Compound & Case & Theory & Remark & Result \\
\hline
freestanding (100)-oriented monoclinic ZrO2 (P21/c) thin film with a thickness of 6 cation layers & 2×1 cell, bare & r²SCAN+rVV10 & not checked against measurements & distance between cation planes 1 and 2, counting inward from the surface (average of top and bottom faces) 2.215 Å; distance between cation planes 2 and 3, counting inward from the surface (average of top and bottom faces) 2.809 Å; distance between cation planes 3 and 4, counting inward from the surface (average of top and bottom faces) 2.257 Å \\
amorphous SiO2 & one Cl2 molecule, at one cell's lowest site, centred 3 Å from the nearest atom of the undisturbed glass, closest contact Cl to O 2.80 Å & r²SCAN on r²SCAN+rVV10 geometries & not checked against measurements; a learned potential made the glass & dissolution energy (referenced to the free gas, negative if favorable) -0.01 eV \\
CH3CH2CH3* → CH3CH2CH2* + H* on the Al-terminated Al3Ti(110) surface & - & r²SCAN+rVV10//rev-vdW-DF2 & not checked against measurements & ΔE of reaction with adsorbates at infinite separation 0.58 eV \\
nitrided SiO2 on Si(110) & Si dangling bond (backed by three Si, a centre of the Pb family) near the interface, 1.0 Å into the Si from interface 2 & HSE06 & one site in one model; this method failed its lab check & effective U for charge state 0 0.84 eV \\
the gas-phase dissociative ionization e⁻ + GeCl2(NH2) → GeCl(NH2) + Cl⁺ + 2 e⁻ & - & CCSD(T)//ωB97X-D3(BJ) & not checked against measurements & thermodynamic threshold (T = 0 K) 14.77 eV \\
surface reaction *HF → *F + *H on the Mo(110) surface already carrying 7.1 fluorine atoms per nm² & 1.12 nm² cell & RPBE//rev-vdW-DF2 & any barrier to entering the layer is left out & ETS relative to the gas-phase reactant 0.71 eV \\
amorphous InGaZnO4 of low density (5.24 g/cm³) & 8 O atoms (those within 4 Å of the defect) at an O vacancy (charge +2; the missing O was bonded to 2 Ga and 1 Zn; nearest metals Ga at 2.3 Å, Ga at 2.8 Å, Zn at 3.4 Å and In at 4.0 Å) & r2SCAN & not checked against measurements; a learned potential made the glass; without the cell's charged background, about 0.2 eV higher per unit of positive charge & average initial-state O 1s BE shift vs. the same atoms in the defect-free cell 0.40 eV \\
Si-doped layered hexagonal GaN with charge-compensating cation vacancies (Si on 12.5%, vacancies on 4.17% of cation sites), layers held flat & stress-free, one quasi-random Ga40Si6N48 cell & HSE06 on r²SCAN+rVV10 geometries & not checked against measurements & ΔE vs. wurtzite (B4) 434.0 meV per formula unit \\
bare Ru(0001) & reaction [C5H14NSi]* + Hf(MeCp)2Me(OMe) → Me* + [C5H14NSi]Hf(MeCp)2(OMe)* (Hf(MeCp)2Me(OMe) = methoxo(methyl)bis(methylcyclopentadienyl)hafnium) at a full inhibitor layer of (dimethylamino)trimethylsilane (bound by SiMe3(NMe2) → SiC5H14N* + ½ H2; 1.9 per nm²), 1.57 nm² cell, gas at 10 Pa & transition-state theory on rev-vdW-DF2//r²SCAN+rVV10 & not checked against measurements; from a constrained structure, not a true saddle; the product can fall back, so it assumes a further step that takes 1 s; with estimated vibrations & lg(r_net / s⁻¹) per site, competing pathways excluded, T = 150 °C -27.3; lg(r_net / s⁻¹) per site, competing pathways excluded, T = 250 °C -23.0; lg(r_net / s⁻¹) per site, competing pathways excluded, T = 350 °C -20.9 \\
cadmium atom replacing gallium in a free-standing GaS monolayer & - & r²SCAN+rVV10 & a lower bound, as the guest's own compounds aren't counted; not checked against measurements & neutral defect formation energy under Ga-rich conditions, with μ_Cd referenced to hcp Cd 1.48 eV; neutral defect formation energy under S-rich conditions, with μ_Cd referenced to hcp Cd 0.01 eV \\
gaseous SiMe(NH2)2 & name: diamido(methyl)silicon & binary-encounter-Bethe (BEB) theory on Hartree-Fock orbitals with an ωB97M-V threshold & not checked against measurements & electron-impact total ionization cross section (TICS) at 50 eV 11.0 Å²; electron-impact total ionization cross section (TICS) at 70 eV 11.5 Å²; electron-impact total ionization cross section (TICS) at 100 eV 11.1 Å²; electron-impact total ionization cross section (TICS) at 200 eV 8.69 Å²; electron-impact total ionization cross section (TICS) at 500 eV 5.05 Å²; electron-impact total ionization cross section (TICS) at 1000 eV 3.05 Å² \\
OH⁻-induced splitting of GaCl2(H2O)-PH2 (GaP model cluster) at its Ga–P bond under aqueous conditions & 3 further explicit waters, etchant at 1 mol/L, hydrolysis & r²SCAN-D4/SMD//B3LYP-D4 & this method missed its lab check; the metal has fewer neighbors than in many solids, so may react far more easily than its film; the metal may hold too few waters; ωB97M-V's barriers on metals are below measured ones & ΔG‡ at 25 °C (maximum rise in G from the reactants or any prior minimum) 103.0 kJ mol⁻¹; log10 of the reaction rate per bond in 1/s from the Eyring equation at 25 °C with 1 M etchant -5.2 \\